| compound | system | method | remark | shortest bond from adsorbate Cl to surface Ta [Å] | shortest bond from adsorbate W to surface N [Å] | largest change in W-Cl bond length on adsorption [Å] |
|---|---|---|---|---|---|---|
| WCl6 adsorbed on bare cubic TaN(100), distorted | coverage 0.65 per nm², intact | r2SCAN+rVV10 | the thin slab distorts; the surface is metastable, as it has a lower form; at best metastable, as a reacted form is lower in r2SCAN+rVV10 | 2.48 | 2.15 | 0.263 |